{"compound": "Al5NP3As", "space_group": "R3m", "system": "constrained to the Ga5NP3As lattice", "method": "revM06", "calculated direct gap E_g,dir [eV]": 2.209}